Relaxed structures from a DFT study of the etch step (*N)SiF3 + Cl(g) → *N• + SiClF3(g) (Cl• breaking the last Si-N back bond, from the Si side; once the site has reacted with 2 HF) on β-Si3N4(0001) with 6.0 F and 6.0 NH per nm²

They can include metastable forms and reference structures, such as a clean host or a free molecule. Learned potentials proposed many of the starting structures, and made any amorphous part.

A slab (ClF11H29N60Si45, net moment 1 μB), relaxed in r2SCAN+rVV10 with the first 60 atoms held:
146
Lattice="13.1581 0 0 -6.5791 11.3953 0 0 0 25" pbc="T T F"
H 10.91 0.98 6
H 6.86 1.36 6
H 1.97 1.46 6
H 4.33 4.77 6
H 0.28 5.16 6
H 8.55 5.26 6
H -2.25 8.57 6
H 6.86 8.96 6
H 1.97 9.06 6
H 4.55 1.87 6.36
H -0.66 2.73 6.36
H 9.27 3 6.36
H -2.03 5.66 6.36
H 5.92 6.52 6.36
H 2.69 6.8 6.36
H 4.55 9.46 6.36
H -0.66 10.32 6.36
H -3.89 10.6 6.36
N 8.77 0 7.2
Si 10.49 0.21 7.2
Si 7.73 1.38 7.2
Si 1.52 2.21 7.2
N -0.2 2.39 7.2
N 4.61 2.43 7.2
N 8.75 2.78 7.2
N 2.19 3.8 7.2
Si 3.91 4.01 7.2
Si 1.15 5.18 7.2
Si 8.1 6.01 7.2
N -1.97 6.22 7.2
N 6.38 6.19 7.2
N 2.17 6.58 7.2
N 8.768 7.6 7.2
Si -2.67 7.81 7.2
Si 7.73 8.98 7.2
Si 1.52 9.8 7.2
N -0.2 9.99 7.2
N 4.61 10.02 7.2
N -4.41 10.38 7.2
N 4.39 0 8.65
N 10.98 1.02 8.65
N 1.97 1.37 8.65
N 6.78 1.41 8.65
Si 5.06 1.59 8.65
Si -1.15 2.42 8.65
Si 9.25 3.59 8.65
N -2.19 3.8 8.65
N 4.41 4.82 8.65
N 0.2 5.2 8.65
N 8.55 5.17 8.65
Si -1.52 5.39 8.65
Si 5.43 6.22 8.65
Si 2.67 7.38 8.65
N 4.39 7.6 8.65
N -2.17 8.62 8.65
N 1.97 8.97 8.65
N 6.78 9 8.65
Si 5.06 9.19 8.65
Si -1.15 10.02 8.65
Si -3.91 11.18 8.65
N 8.767 0.006 10.096
Si 10.482 0.201 10.092
Si 7.734 1.391 10.1
Si 1.503 2.206 10.101
N -0.222 2.393 10.1
N 4.635 2.42 10.107
N 8.755 2.796 10.101
N 2.199 3.794 10.147
Si 3.915 3.997 10.11
Si 1.164 5.177 10.104
Si 8.089 6.008 10.094
N -1.936 6.223 10.104
N 6.358 6.181 10.107
N 2.176 6.592 10.101
N -4.382 7.591 10.099
Si -2.664 7.803 10.1
Si 7.745 8.976 10.094
Si 1.51 9.815 10.093
N -0.217 9.981 10.106
N 4.621 10.013 10.104
N -4.386 10.371 10.099
N 10.95 1.021 11.53
N 2.004 1.333 11.461
N 6.796 1.39 11.549
N 8.575 5.199 11.532
N -2.2 8.62 11.546
N 1.994 9.007 11.534
N 6.806 8.981 11.542
Si 5.072 1.587 11.584
Si -1.177 2.413 11.56
Si 9.259 3.612 11.56
N -2.185 3.808 11.622
N 4.358 4.824 11.568
N 0.243 5.152 11.562
Si -1.483 5.38 11.566
Si 5.415 6.211 11.578
Si 2.669 7.417 11.56
Si 5.086 9.19 11.573
Si -1.148 9.997 11.588
Si -3.894 11.171 11.578
N 4.39 7.604 11.657
N -2.175 11.385 11.655
H 2.065 1.909 12.292
N 8.741 2.746 12.93
N 6.457 6.191 12.928
N -1.996 6.263 12.923
N 2.123 6.563 12.925
N 4.617 10.1 12.941
Si 10.456 0.228 12.985
Si 7.746 1.379 12.994
N -0.248 2.422 12.992
N 4.574 2.476 12.956
Si 1.158 5.177 13.031
Si 8.139 6.028 12.979
Si -2.676 7.806 12.994
Si 7.748 8.959 12.998
Si 1.538 9.821 12.994
N -0.142 9.951 12.964
N -4.446 10.346 12.969
N 8.767 0.006 13.118
Si 3.95 4.041 13.056
N -4.373 7.603 13.128
H 0.196 1.538 13.21
N 2.261 3.927 13.514
H 4.571 1.885 13.798
H -0.815 2.677 13.792
H 9.095 3.091 13.813
H -1.88 5.785 13.807
H 5.996 6.389 13.807
H 2.6 6.825 13.781
H 4.679 9.594 13.817
H -0.625 10.264 13.815
H -3.944 10.621 13.823
F 8.612 5.193 14.248
F 0.129 5.283 14.237
F 2.077 8.998 14.244
F 10.921 1.022 14.282
F 6.853 1.454 14.289
F 4.572 4.888 14.253
F -2.165 8.541 14.291
F 6.766 8.923 14.251
F 1.807 1.413 14.503
Si 1.976 2.936 14.876
Cl -2.199 11.384 15.111
F 0.719 3.301 15.736
F 3.234 3.014 15.812

A slab (ClF11H29N60Si45, net moment 1 μB), relaxed in r2SCAN+rVV10 with the first 60 atoms held:
146
Lattice="13.1581 0 0 -6.5791 11.3953 0 0 0 25" pbc="T T F"
H 10.91 0.98 6
H 6.86 1.36 6
H 1.97 1.46 6
H 4.33 4.77 6
H 0.28 5.16 6
H 8.55 5.26 6
H -2.25 8.57 6
H 6.86 8.96 6
H 1.97 9.06 6
H 4.55 1.87 6.36
H -0.66 2.73 6.36
H 9.27 3 6.36
H -2.03 5.66 6.36
H 5.92 6.52 6.36
H 2.69 6.8 6.36
H 4.55 9.46 6.36
H -0.66 10.32 6.36
H -3.89 10.6 6.36
N 8.77 0 7.2
Si 10.49 0.21 7.2
Si 7.73 1.38 7.2
Si 1.52 2.21 7.2
N -0.2 2.39 7.2
N 4.61 2.43 7.2
N 8.75 2.78 7.2
N 2.19 3.8 7.2
Si 3.91 4.01 7.2
Si 1.15 5.18 7.2
Si 8.1 6.01 7.2
N -1.97 6.22 7.2
N 6.38 6.19 7.2
N 2.17 6.58 7.2
N 8.768 7.6 7.2
Si -2.67 7.81 7.2
Si 7.73 8.98 7.2
Si 1.52 9.8 7.2
N -0.2 9.99 7.2
N 4.61 10.02 7.2
N -4.41 10.38 7.2
N 4.39 0 8.65
N 10.98 1.02 8.65
N 1.97 1.37 8.65
N 6.78 1.41 8.65
Si 5.06 1.59 8.65
Si -1.15 2.42 8.65
Si 9.25 3.59 8.65
N -2.19 3.8 8.65
N 4.41 4.82 8.65
N 0.2 5.2 8.65
N 8.55 5.17 8.65
Si -1.52 5.39 8.65
Si 5.43 6.22 8.65
Si 2.67 7.38 8.65
N 4.39 7.6 8.65
N -2.17 8.62 8.65
N 1.97 8.97 8.65
N 6.78 9 8.65
Si 5.06 9.19 8.65
Si -1.15 10.02 8.65
Si -3.91 11.18 8.65
N 8.772 0.011 10.098
Si 10.49 0.207 10.095
Si 7.737 1.393 10.092
Si 1.492 2.199 10.109
N -0.227 2.396 10.102
N 4.63 2.415 10.103
N 8.752 2.8 10.103
Si 3.915 3.994 10.109
Si 1.164 5.176 10.102
Si 8.087 6.003 10.094
N -1.939 6.221 10.108
N 6.358 6.182 10.108
N 2.178 6.588 10.1
N 8.772 7.59 10.109
Si -2.667 7.797 10.092
Si 7.74 8.976 10.09
Si 1.517 9.82 10.086
N -0.212 9.978 10.101
N 4.624 10.017 10.104
N -4.383 10.365 10.094
N 2.199 3.786 10.168
N 10.958 1.027 11.536
N 1.973 1.309 11.482
N 6.792 1.383 11.537
N 8.571 5.194 11.535
N -2.206 8.621 11.541
N 2.01 9.016 11.522
N 6.801 8.999 11.544
Si -3.878 11.179 11.542
Si 5.075 1.577 11.566
Si -1.167 2.419 11.577
Si 9.247 3.603 11.568
N -2.198 3.811 11.646
N 4.367 4.82 11.571
N 0.239 5.161 11.557
Si -1.485 5.379 11.569
Si 5.413 6.213 11.574
Si 2.663 7.421 11.554
Si 5.073 9.196 11.574
Si -1.135 9.986 11.573
N 4.387 7.603 11.662
N -2.17 11.371 11.676
H 2.061 1.885 12.316
N 4.532 2.451 12.925
N 8.695 2.747 12.944
N 6.456 6.209 12.93
N -1.96 6.28 12.946
N 2.081 6.6 12.923
N -0.122 9.929 12.948
N 4.611 10.102 12.947
Si 10.468 0.24 12.989
Si 7.727 1.357 12.984
N -0.226 2.501 12.983
Si 3.955 4.031 13.047
Si 1.154 5.187 13.016
Si 8.133 6.008 12.979
Si -2.671 7.802 12.98
Si 7.718 8.899 12.988
Si 1.568 9.819 12.98
N -4.37 10.269 12.961
N 8.773 0.009 13.124
N -4.364 7.585 13.137
H 0.29 1.69 13.307
N 2.293 3.996 13.579
H -3.635 10.233 13.66
H 4.424 1.888 13.762
H -0.737 2.856 13.781
H 9.144 3.02 13.809
H -1.928 5.76 13.813
H 5.993 6.408 13.807
H 2.577 6.835 13.777
H 4.658 9.592 13.821
H -0.579 10.196 13.812
F 6.756 1.336 14.243
F -2.227 8.671 14.244
F 6.754 8.893 14.244
F 2.082 9.007 14.248
F 10.918 1.051 14.277
F 4.653 4.798 14.267
F 0.14 5.236 14.252
F 8.613 5.189 14.255
Cl 1.475 0.359 14.765
Si 2.152 3.687 15.257
F 3.331 2.739 15.696
F 0.794 3.052 15.717
F 2.312 5.012 16.094

A slab (ClF11H29N60Si45, net moment 1 μB), relaxed in r2SCAN+rVV10 with the first 60 atoms held:
146
Lattice="13.1581 0 0 -6.5791 11.3953 0 0 0 25" pbc="T T F"
H 10.91 0.98 6
H 6.86 1.36 6
H 1.97 1.46 6
H 4.33 4.77 6
H 0.28 5.16 6
H 8.55 5.26 6
H -2.25 8.57 6
H 6.86 8.96 6
H 1.97 9.06 6
H 4.55 1.87 6.36
H -0.66 2.73 6.36
H 9.27 3 6.36
H -2.03 5.66 6.36
H 5.92 6.52 6.36
H 2.69 6.8 6.36
H 4.55 9.46 6.36
H -0.66 10.32 6.36
H -3.89 10.6 6.36
N 8.77 0 7.2
Si 10.49 0.21 7.2
Si 7.73 1.38 7.2
Si 1.52 2.21 7.2
N -0.2 2.39 7.2
N 4.61 2.43 7.2
N 8.75 2.78 7.2
N 2.19 3.8 7.2
Si 3.91 4.01 7.2
Si 1.15 5.18 7.2
Si 8.1 6.01 7.2
N -1.97 6.22 7.2
N 6.38 6.19 7.2
N 2.17 6.58 7.2
N 8.768 7.6 7.2
Si -2.67 7.81 7.2
Si 7.73 8.98 7.2
Si 1.52 9.8 7.2
N -0.2 9.99 7.2
N 4.61 10.02 7.2
N -4.41 10.38 7.2
N 4.39 0 8.65
N 10.98 1.02 8.65
N 1.97 1.37 8.65
N 6.78 1.41 8.65
Si 5.06 1.59 8.65
Si -1.15 2.42 8.65
Si 9.25 3.59 8.65
N -2.19 3.8 8.65
N 4.41 4.82 8.65
N 0.2 5.2 8.65
N 8.55 5.17 8.65
Si -1.52 5.39 8.65
Si 5.43 6.22 8.65
Si 2.67 7.38 8.65
N 4.39 7.6 8.65
N -2.17 8.62 8.65
N 1.97 8.97 8.65
N 6.78 9 8.65
Si 5.06 9.19 8.65
Si -1.15 10.02 8.65
Si -3.91 11.18 8.65
N 8.772 0.006 10.095
Si 10.488 0.201 10.096
Si 7.74 1.39 10.094
Si 1.5 2.212 10.097
N -0.226 2.399 10.105
N 4.632 2.423 10.102
N 8.759 2.8 10.109
N 2.198 3.797 10.148
Si 3.914 4.002 10.108
Si 1.161 5.182 10.11
Si 8.087 6.005 10.098
N -1.936 6.216 10.114
N 6.36 6.176 10.105
N 2.172 6.594 10.101
N 8.775 7.588 10.1
Si -2.667 7.796 10.095
Si 7.74 8.974 10.094
Si 1.514 9.814 10.092
N -0.213 9.981 10.099
N 4.624 10.016 10.102
N -4.389 10.367 10.093
N 2.014 1.338 11.449
N 10.956 1.014 11.541
N 6.794 1.375 11.534
N 8.568 5.201 11.545
N -2.206 8.622 11.533
N 1.993 9.005 11.534
N 6.802 8.988 11.542
Si 5.073 1.572 11.56
Si -1.173 2.41 11.576
Si 9.249 3.611 11.58
N 4.364 4.829 11.565
N 0.25 5.155 11.58
Si -1.479 5.388 11.589
Si 5.418 6.222 11.577
Si 2.672 7.415 11.563
N 4.389 7.605 11.625
Si 5.081 9.188 11.574
Si -1.156 9.996 11.564
Si -3.891 11.176 11.557
N -2.177 11.379 11.646
N -2.187 3.809 11.668
H 2.093 1.917 12.276
N 4.578 2.459 12.928
N 8.693 2.745 12.946
N 6.443 6.221 12.937
N -1.972 6.302 12.945
N 2.141 6.576 12.941
N -0.149 9.955 12.936
N -4.439 10.349 12.944
Si 10.461 0.206 12.993
Si 7.731 1.352 12.982
N -0.211 2.387 12.993
Si 3.984 4.039 13.048
Si 1.183 5.194 13.047
Si 8.119 6.038 12.991
Si -2.691 7.832 12.987
Si 7.74 8.97 12.996
Si 1.533 9.816 12.99
N 4.594 10.069 12.952
N 8.765 0 13.119
N -4.379 7.611 13.132
H 0.215 1.486 13.184
N 2.298 3.942 13.52
H 4.776 1.991 13.806
H -0.758 2.64 13.808
H 9.087 3.059 13.826
H -1.903 5.803 13.824
H 5.971 6.518 13.796
H 2.673 6.831 13.785
H 4.554 9.49 13.794
H -0.625 10.12 13.815
H -4.014 10.652 13.812
F 6.765 1.344 14.248
F 8.618 5.202 14.249
F 10.914 1.026 14.278
F 4.696 4.74 14.27
F 0.148 5.249 14.252
F -2.217 8.673 14.252
F 1.963 9.019 14.282
F 6.818 9.006 14.278
F 2.056 1.382 14.467
Si 2.04 2.921 14.857
Cl 4.305 7.427 15.286
F 0.723 3.148 15.671
F 3.249 3.035 15.856

A slab (F8H29N60Si44, net moment 1 μB), relaxed in r2SCAN+rVV10 with the first 60 atoms held:
141
Lattice="13.1581 0 0 -6.5791 11.3953 0 0 0 25" pbc="T T F"
H 10.91 0.98 6
H 6.86 1.36 6
H 1.97 1.46 6
H 4.33 4.77 6
H 0.28 5.16 6
H 8.55 5.26 6
H -2.25 8.57 6
H 6.86 8.96 6
H 1.97 9.06 6
H 4.55 1.87 6.36
H -0.66 2.73 6.36
H 9.27 3 6.36
H -2.03 5.66 6.36
H 5.92 6.52 6.36
H 2.69 6.8 6.36
H 4.55 9.46 6.36
H -0.66 10.32 6.36
H -3.89 10.6 6.36
N 8.77 0 7.2
Si 10.49 0.21 7.2
Si 7.73 1.38 7.2
Si 1.52 2.21 7.2
N -0.2 2.39 7.2
N 4.61 2.43 7.2
N 8.75 2.78 7.2
N 2.19 3.8 7.2
Si 3.91 4.01 7.2
Si 1.15 5.18 7.2
Si 8.1 6.01 7.2
N -1.97 6.22 7.2
N 6.38 6.19 7.2
N 2.17 6.58 7.2
N 8.768 7.6 7.2
Si -2.67 7.81 7.2
Si 7.73 8.98 7.2
Si 1.52 9.8 7.2
N -0.2 9.99 7.2
N 4.61 10.02 7.2
N -4.41 10.38 7.2
N 4.39 0 8.65
N 10.98 1.02 8.65
N 1.97 1.37 8.65
N 6.78 1.41 8.65
Si 5.06 1.59 8.65
Si -1.15 2.42 8.65
Si 9.25 3.59 8.65
N -2.19 3.8 8.65
N 4.41 4.82 8.65
N 0.2 5.2 8.65
N 8.55 5.17 8.65
Si -1.52 5.39 8.65
Si 5.43 6.22 8.65
Si 2.67 7.38 8.65
N 4.39 7.6 8.65
N -2.17 8.62 8.65
N 1.97 8.97 8.65
N 6.78 9 8.65
Si 5.06 9.19 8.65
Si -1.15 10.02 8.65
Si -3.91 11.18 8.65
N 8.771 0.006 10.093
Si 10.486 0.209 10.097
Si 7.738 1.388 10.089
Si 1.499 2.192 10.106
N -0.222 2.394 10.113
N 4.636 2.416 10.102
N 8.743 2.8 10.101
Si 3.93 3.996 10.097
Si 1.152 5.189 10.101
Si 8.09 6.007 10.095
N -1.96 6.217 10.101
N 6.364 6.193 10.104
N 2.176 6.591 10.108
N 8.773 7.592 10.107
Si -2.67 7.8 10.092
Si 7.74 8.975 10.093
Si 1.515 9.817 10.087
N -0.213 9.974 10.104
N 4.625 10.019 10.106
N -4.386 10.364 10.096
N 2.198 3.795 10.177
N 2.05 1.329 11.447
N 10.93 1.038 11.539
N 6.794 1.364 11.532
N 4.397 4.827 11.531
N 0.197 5.177 11.535
N 8.56 5.198 11.543
N -2.201 8.609 11.542
N 2.015 9.016 11.526
N 6.802 8.982 11.545
Si 5.079 1.565 11.561
Si -1.161 2.407 11.593
Si 9.233 3.601 11.568
N 10.945 3.801 11.644
Si -1.524 5.379 11.567
Si 5.425 6.216 11.572
Si 2.67 7.422 11.565
Si 5.083 9.198 11.574
Si -1.142 9.978 11.577
Si -3.889 11.161 11.564
N 4.392 7.604 11.671
N -2.169 11.365 11.687
H 2.179 1.91 12.27
N 4.606 2.481 12.927
N 8.673 2.749 12.946
N 2.059 6.622 12.945
N 4.611 10.103 12.948
Si 10.458 0.233 12.983
Si 7.721 1.35 12.979
N -0.25 2.295 13.011
Si 3.895 4.012 12.955
Si 1.136 5.206 12.967
Si 8.118 6.017 12.989
N 6.43 6.156 12.959
N -1.969 6.283 12.954
Si -2.693 7.813 12.985
Si 7.735 8.956 12.991
Si 1.562 9.815 12.98
N -0.126 9.91 12.953
N -4.441 10.338 12.968
N 8.765 0.003 13.123
H 0.705 2.601 13.118
N 2.186 3.842 13.084
N 8.772 7.595 13.141
H 4.584 1.95 13.788
H 9.118 3.03 13.811
H -1.982 5.739 13.808
H 5.969 6.445 13.813
H 2.462 6.93 13.82
H 4.657 9.588 13.818
H -0.591 10.155 13.817
H -3.868 10.501 13.788
H -0.752 2.43 13.875
F 6.755 1.317 14.248
F 10.869 1.05 14.289
F 4.299 4.801 14.281
F 0.253 5.146 14.287
F 8.621 5.198 14.261
F -2.236 8.663 14.257
F 6.767 8.923 14.259
F 2.08 9.017 14.261

A slab (F8H29N60Si44, net moment 1 μB), relaxed in r2SCAN+rVV10 with the first 60 atoms held:
141
Lattice="13.1581 0 0 -6.5791 11.3953 0 0 0 25" pbc="T T F"
H 10.91 0.98 6
H 6.86 1.36 6
H 1.97 1.46 6
H 4.33 4.77 6
H 0.28 5.16 6
H 8.55 5.26 6
H -2.25 8.57 6
H 6.86 8.96 6
H 1.97 9.06 6
H 4.55 1.87 6.36
H -0.66 2.73 6.36
H 9.27 3 6.36
H -2.03 5.66 6.36
H 5.92 6.52 6.36
H 2.69 6.8 6.36
H 4.55 9.46 6.36
H -0.66 10.32 6.36
H -3.89 10.6 6.36
N 8.77 0 7.2
Si 10.49 0.21 7.2
Si 7.73 1.38 7.2
Si 1.52 2.21 7.2
N -0.2 2.39 7.2
N 4.61 2.43 7.2
N 8.75 2.78 7.2
N 2.19 3.8 7.2
Si 3.91 4.01 7.2
Si 1.15 5.18 7.2
Si 8.1 6.01 7.2
N -1.97 6.22 7.2
N 6.38 6.19 7.2
N 2.17 6.58 7.2
N 8.768 7.6 7.2
Si -2.67 7.81 7.2
Si 7.73 8.98 7.2
Si 1.52 9.8 7.2
N -0.2 9.99 7.2
N 4.61 10.02 7.2
N -4.41 10.38 7.2
N 4.39 0 8.65
N 10.98 1.02 8.65
N 1.97 1.37 8.65
N 6.78 1.41 8.65
Si 5.06 1.59 8.65
Si -1.15 2.42 8.65
Si 9.25 3.59 8.65
N -2.19 3.8 8.65
N 4.41 4.82 8.65
N 0.2 5.2 8.65
N 8.55 5.17 8.65
Si -1.52 5.39 8.65
Si 5.43 6.22 8.65
Si 2.67 7.38 8.65
N 4.39 7.6 8.65
N -2.17 8.62 8.65
N 1.97 8.97 8.65
N 6.78 9 8.65
Si 5.06 9.19 8.65
Si -1.15 10.02 8.65
Si -3.91 11.18 8.65
N 8.775 0.005 10.114
Si 10.494 0.205 10.097
Si 7.737 1.39 10.094
Si 1.505 2.212 10.097
N -0.222 2.397 10.101
N 4.629 2.413 10.103
N 8.753 2.798 10.107
N 2.201 3.797 10.139
Si 3.92 3.999 10.104
Si 1.157 5.175 10.101
Si 8.092 6.011 10.092
N -1.965 6.219 10.098
N 6.367 6.2 10.101
N 2.177 6.587 10.109
N -4.386 7.597 10.109
Si -2.672 7.803 10.09
Si 7.736 8.979 10.094
Si 1.518 9.81 10.093
N -0.21 9.98 10.103
N 4.62 10.012 10.107
N -4.393 10.373 10.1
N 10.97 1.03 11.541
N 2.018 1.339 11.46
N 6.789 1.377 11.54
N 4.421 4.813 11.544
N 0.195 5.169 11.53
N 8.575 5.203 11.538
N -2.201 8.623 11.535
N 2.006 8.995 11.538
N 6.795 8.992 11.545
Si 5.068 1.57 11.562
Si -1.156 2.428 11.572
Si 9.24 3.607 11.574
Si -1.516 5.394 11.562
Si 5.431 6.211 11.57
Si 2.663 7.394 11.575
Si 5.073 9.186 11.574
Si -1.143 9.989 11.572
Si -3.896 11.173 11.564
N 10.958 3.807 11.674
N 4.383 7.592 11.681
N -2.176 11.369 11.684
H 2.203 1.951 12.248
N 4.54 2.455 12.93
N 8.684 2.748 12.949
N 6.458 6.198 12.937
N -1.987 6.3 12.938
N -0.123 9.934 12.949
N 4.606 10.097 12.948
Si 10.469 0.237 12.984
Si 7.724 1.355 12.982
N -0.15 2.475 12.964
Si 3.946 4.038 13.012
Si 1.078 5.133 13.002
Si 8.138 6.035 12.98
N 2.039 6.563 12.959
Si -2.689 7.833 12.979
Si 7.727 8.964 12.992
Si 1.563 9.819 12.982
N -4.463 10.363 12.975
N 8.775 0.009 13.138
N -4.379 7.618 13.141
H 0.4 1.65 13.163
N 2.291 4.029 13.321
H 4.562 1.932 13.796
H -0.624 2.764 13.809
H 9.124 3.034 13.815
H -1.963 5.772 13.801
H 5.989 6.422 13.805
H 2.421 6.883 13.841
H 4.62 9.571 13.813
H -0.589 10.192 13.81
H -3.861 10.492 13.781
F 6.755 1.332 14.249
F 0.074 5.154 14.239
F -2.226 8.685 14.248
F 10.942 1.054 14.267
F 4.575 4.809 14.26
F 8.631 5.211 14.253
F 6.765 8.937 14.263
F 2.072 9.002 14.256
